Calculated properties

Within r2SCAN+U, Fe2MoO6 [C2] is found to have a magnetic moment per atom of 0.00 Bohr magnetons per atom.